Within r²SCAN, BaPt [P6_3/mmc] is found to have a Pt–Pt nearest-neighbor distance of 2.73 Å and a minimum Ba–Pt interatomic distance of 3.24 Å.
Al4CuPtY2 [Amm2] was studied in r²SCAN, where its minimum Cu–Al interatomic distance equals 2.52 Å, its minimum Pt–Al interatomic distance equals 2.56 Å, its minimum Y–Cu interatomic distance equals 2.87 Å and its minimum Y–Pt interatomic distance equals 2.89 Å.
Within r²SCAN+rVV10, BaMn2Se3 [Cmcm] is found to have a minimum Mn–Se interatomic distance of 2.46 Å and a minimum Ba–Se interatomic distance of 3.29 Å.
Within r²SCAN, InO4V-V is found to have a minimum V–O interatomic distance of 1.73 Å and a minimum In–O interatomic distance of 2.08 Å.
Within r²SCAN, O11Sr3Te4 [P-1] is found to have a minimum Te–O interatomic distance of 1.85 Å and a minimum Sr–O interatomic distance of 2.44 Å.
Within r²SCAN, Hg2Na2O6Os [C2/m] is found to have a minimum Os–O interatomic distance of 1.76 Å, a minimum Hg–O interatomic distance of 1.99 Å and a minimum Na–O interatomic distance of 2.31 Å.
Pd4Sc3Si6Y2 [Immm] was studied in r²SCAN, where its Si–Si nearest-neighbor distance equals 2.31 Å, its minimum Pd–Si interatomic distance equals 2.45 Å, its minimum Sc–Si interatomic distance equals 2.74 Å and its minimum Y–Si interatomic distance equals 2.82 Å.
AlLa2 [Pnma] was studied in r²SCAN, where its minimum La–Al interatomic distance equals 3.19 Å.
Na2YReN4 [I212121] was studied in r²SCAN, where its minimum Re–N interatomic distance equals 1.80 Å, its minimum Y–N interatomic distance equals 2.28 Å and its minimum Na–N interatomic distance equals 2.31 Å.
Within r²SCAN, Al4Au4Ca3 [Immm] is found to have a minimum Au–Al interatomic distance of 2.64 Å and a minimum Ca–Au interatomic distance of 3.03 Å.
Within r²SCAN, F6HPuTl [P1] is found to have a minimum H–F interatomic distance of 1.09 Å, a minimum Pu–F interatomic distance of 2.12 Å and a minimum Tl–F interatomic distance of 2.67 Å.
Within r²SCAN, Ge2HfK2O7 [C2/c] is found to have a minimum Ge–O interatomic distance of 1.73 Å, a minimum Hf–O interatomic distance of 2.06 Å and a minimum K–O interatomic distance of 2.68 Å.
Ce2HfN6Np [P2_1/c] was studied in r²SCAN, where its minimum Np–N interatomic distance equals 2.09 Å, its minimum Hf–N interatomic distance equals 2.16 Å and its minimum Ce–N interatomic distance equals 2.27 Å.
Cl7Cs4Pu [C2/m] was studied in r²SCAN+rVV10, where its minimum Pu–Cl interatomic distance equals 2.67 Å and its minimum Cs–Cl interatomic distance equals 3.19 Å.
B7RhSc3 [Cmcm] was studied in r²SCAN, where its B–B nearest-neighbor distance equals 1.76 Å, its minimum Rh–B interatomic distance equals 2.24 Å and its minimum Sc–B interatomic distance equals 2.46 Å.
Within r²SCAN+rVV10, Y3ZrBi5 [P63/mcm] is found to have a minimum Zr–Bi interatomic distance of 3.02 Å, a Bi–Bi nearest-neighbor distance of 3.19 Å and a minimum Y–Bi interatomic distance of 3.22 Å.